First-principles data

According to BEEF-vdW on rev-vdW-DF2 geometries, an ordered monolayer of the carboxylic acid C12H24O2 (R-COOH → RCOO* + ½ H2, R = undecyl) on unmodified ruthenium (0001) (remark: not checked against measurements; a small difference, which magnifies errors) has a ΔE per added molecule (3.97 → 4.54 molecules/nm², ΔE < 0 favorable) of -1.8 eV and a ΔE per added molecule (4.54 → 5.29 molecules/nm², ΔE < 0 favorable) of -2.1 eV.
According to r²SCAN+rVV10, the reaction O-H* + Hf(MeCp)2Me2 → O-Hf(MeCp)2Me* + CH4 (Hf(MeCp)2Me2 = dimethylbis(methylcyclopentadienyl)hafnium) at a full inhibitor layer of (dimethylamino)trimethylsilane (bound by SiMe3(NMe2) + H* → SiC3H9* + C2H7N; 2.8 per nm²), less one molecule per cell, on amorphous SiO2 film surface with an areal OH density of 4.1/nm² (slab cell with a surface area of 1.45 nm²) (remark: one patch of a glass that a learned potential made; the slab has a lower form) has a reacting H-C distance at the transition state of 1.42 Å, a reacting Hf-O distance at the transition state of 2.65 Å, a reacting O-H distance at the transition state of 1.18 Å and a reacting Hf-C distance at the transition state of 2.51 Å.
According to transition-state theory with Eckart tunneling on PW6B95-D3(BJ)//ωB97X-D3(BJ), the gas-phase oxidative addition Ru(C2H5)Cp(CO) + SiH4 → RuH(C2H5)(SiH3)Cp(CO) (remark: the same calculation in ωB97M-V missed its lab check on rates; part of the path wasn't followed, so the barrier may be higher; may be far slower at low pressure) has a log10(k∞/cm³ molecule⁻¹ s⁻¹) at 100 °C of -19.0, a log10(k∞/cm³ molecule⁻¹ s⁻¹) at 200 °C of -17.5, a log10(k∞/cm³ molecule⁻¹ s⁻¹) at 300 °C of -16.6 and a log10(k∞/cm³ molecule⁻¹ s⁻¹) at 400 °C of -15.9.
According to DFT-HSE06, Pd5ZnP in P4/mmm, #123 (remark: not checked against measurements) has a Sharvin conductance per unit area through the (001) plane of 0.512 ×10¹⁵ S/m², a Sharvin conductance per unit area through the (100) plane of 0.402 ×10¹⁵ S/m², a Sharvin conductance per unit area through the (110) plane of 0.442 ×10¹⁵ S/m², a Sharvin conductance per unit area through the (101) plane of 0.465 ×10¹⁵ S/m², a Sharvin conductance per unit area through the (111) plane of 0.470 ×10¹⁵ S/m² and a ballistic conductance per area, mean over all planes of 0.471 ×10¹⁵ S/m².
At the PBEsol on r²SCAN geometries level, a Cu atom occupying a Ni lattice site in NiAl in Pm-3m, #221 (remark: not checked against measurements) shows a heat of solution of copper (references: bulk Cu and bulk Ni) of 0.79 eV.
According to DFT-r2SCAN, an O atom (bonded to 3 In; to 4 In without the defect; 3.58 Å from the defect) at an O vacancy holding one H (charge -1; as H on metal; the missing O was bonded to 3 In and 1 Zn; nearest metals In at 1.9 Å, Zn at 2.3 Å, In at 2.3 Å, In at 2.5 Å and In at 3.7 Å) in amorphous mixed oxide of indium, gallium and zinc in the atomic proportions 5:1:3 (remark: not checked against measurements; a learned potential made the glass; it may ionize in a larger cell; metals trap two of the electrons, and in HSE06 such forms are almost never as stable as charge +1; without the cell's charged background, about 0.2 eV higher per unit of positive charge; with the core hole its sign may differ) has an initial-state O 1s core-level shift (CLS) from the mean O binding energy in the defect-free film of -0.15 eV and an O 1s binding energy shift in the initial-state approximation, relative to the same atom without the defect of -0.21 eV.
At the rev-vdW-DF2 level, the reaction W((CH3)3CN)2(N(CH3)2)2* → W(CH3C(CH2)(CH3)N)((CH3)3CN)(N(CH3)2)2* + H* on Si-terminated tetragonal WSi2(112) (remark: this method missed its lab check) shows a reaction barrier measured from the adsorbed reactant of 1.65 eV and an Ea,app (from the gas-phase reactant) of -1.13 eV.
According to r²SCAN+rVV10, one Al atom on free-standing monolayer graphene with a pore from four removed atoms (one C and its three nearest neighbours) edged by 6 atoms each bearing one H (initial adsorption site, periodic layer of 74 atoms per supercell) has a φ on the metal-atom side of 4.39 eV.